First-principles data

[HSE06] AuPd2InSn2, film, in (10-10) orientation,, about 12 Å thick (on the ordered crystal's own axes), with Bi for the outermost Sn: density of states within about 0.2 eV of the Fermi level = 0.259 states/eV per atom
[r²SCAN] CoCuAl (#11), (100) surface plane, 7.7 Å film: net moment = 0.57 μB/atom
[AM05] Sc6As2SeS (Pm): density of states within about 0.4 eV of the Fermi level = 0.733 states/eV per atom
[r²SCAN] Ba2PbF6 (#71), (100) surface plane, 8.6 Å film: computed band gap = 5.65 eV
[HSE06] pyrite-type GeN2, F_N defect, 12.5% F: lattice constant a = 4.718 Å, mean distance from the doped site to its nearest neighbour = 2.072 Å, change in volume per atom = 3.964 %
[LAK] YO2 (#12), (010) surface plane, 7.4 Å film: computed smallest direct gap = 3.018 eV
[r²SCAN] barium hexafluororhodate(IV) (#166), Cl_F defect, 1 in 18 (remark: doubtful: the reference from which the result counts may be unsound): substitution energy = 1.80 eV
[r²SCAN] InAu2Sb (#187), Au_In⁰ defect, 32-atom cell: density of states within about 0.4 eV of the Fermi level = 0.302 states/eV per atom
[SevenNet-0+D3(BJ) (machine-learned potential)] Cs2Cd2OSe2 (C2/m): shear modulus (Hill average) = 11.79 GPa, Young's modulus (Hill average) = 30.48 GPa, Poisson's ratio (Hill average) = 0.293, longitudinal speed of sound in a polycrystal = 2.747 km/s, transverse speed of sound in a polycrystal = 1.487 km/s, elastic Debye temperature = 159.8 K
[r²SCAN] Pt8CoAuZn6 (#65): energy of formation = -0.46 eV/atom
[r²SCAN] Rb2PdO2 (Immm), (010) surface, 9.2 Å film: computed smallest direct gap = 0.697 eV
[r2SCAN+SOC] Hf2InN (#194): density of states within about 0.4 eV of the Fermi level = 0.331 states/eV per atom
[PBEsol] Li2TeS3 (P21/c), (001) surface, 3.8 Å film: surface energy = 0.24 J/m2
[r²SCAN] MnPd3Al4 (#123), (110) surface plane, 6.3 Å film: net moment = 0.47 μB/atom
[PBEsol] LiO (C2/m), Mg substituting for Li, 1 in 24: net spin moment of the cell = 1 μB, largest spin moment on one atom = 0.426 μB
[PBEsol] Zr3Ti3NiSb2 (#157), Ag_Ti defect, 1 in 9: density of states within about 0.4 eV of the Fermi level = 0.917 states/eV per atom
[r²SCAN] BaRuV2O8 (#164): lattice constant a = 5.509 Å, lattice constant c = 7.144 Å
[r²SCAN] Cu5Ge (#65): lattice constant a = 3.660 Å, lattice constant b = 10.77 Å, lattice constant c = 3.666 Å
[AM05] Na2Cu2ZrS4 (#12), (010) surface plane, 5.5 Å film (remark: doubtful: it includes the strain energy of another functional's geometry): surface energy = 0.77 J/m2
[r²SCAN] Ir2AuZn3 (P4/mmm): density of states within about 0.4 eV of the Fermi level = 0.300 states/eV per atom
[HSE06] NiSeS (#198), Co_Ni defect, 1 in 8 (remark: doubtful: the average over energy may be far from the value at the Fermi level itself, and can even change the other way): density of states within about 0.4 eV of the Fermi level = 0.489 states/eV per atom
[r²SCAN] KAuTe2 (#127), (100) surface plane, 4.0 Å film: ionization energy = 5.17 eV
[AM05] Cs4AsI (R-3m), neutral Cs vacancy (next to 1 As), 24-atom cell, from the pure elements (remark: doubtful: it includes the strain energy of another functional's geometry): defect formation energy = 0.80 eV
[r2SCAN+SOC] Mg2VI6 (#12): net moment = 0.33 μB/atom